Computed values

1. Ga3AlPSb3 in P3m1, (11-20) surface, 6.3 Å film: r2SCAN EA 4.53 eV
2. trigonal TiMnTe4 in #164: HSEsol largest local spin magnetic moment μ_spin 3.946 Bohr magnetons
3. tetragonal ScRh2Si2 in #139, Pt-for-Rh substitution (Pt_Rh), substitution level 1/10: PBEsol ΔE_sub 0.16 eV
4. rhombohedral SnSb2Te4 in #166, S-for-Te substitution (S_Te) (3-fold site), substitution level 1/16: HISS calculated largest energy gap near the Fermi level 0.690 eV, calculated electronic gap between occupied and empty levels 0.690 eV
5. tetragonal FeCo5Al4 in #123, (1 1 0) surface plane, d_slab = 6.0 Å: r2SCAN (remark: doubtful) E_surf 2.40 J m⁻²
6. trigonal Ru3P2 in #164, neutral P monovacancy (V_P), 30-atom supercell: GAM average DOS within approximately ±0.4 eV of the Fermi level 0.682 states/eV per atom
7. cubic Cs2PoAt6 in #225, (1 1 1) surface plane, d_slab = 13.8 Å: PBEsol ionization potential (IP) 5.30 eV
8. orthorhombic Ti2ZnGe3 in #38: HSE06 average DOS within approximately ±0.2 eV of the Fermi level 0.393 states/eV per atom